Computed values

1. wurtzite zinc oxide, vacancy–silver defect pair (V_Zn–Ag_Zn), charge 0, spin 1/2, about Cs symmetry, nucleus: Zn with 4 O at 1.94 to 2.01 Å, 2.01 Å from the atom with the most spin: HSE (remark: the isotropic part lacks core polarization) isotropic part of the zinc-67 hyperfine coupling -17.4 MHz, b(⁶⁷Zn) (hyperfine convention A∥ = a + 2b) -1.52 MHz